DFT results

Crystal  System  Method  Remark  Work function Φ [eV]
bulk Janus 3R-MoSSe  freestanding sheet, 4 layers  LDA  doubtful  5.75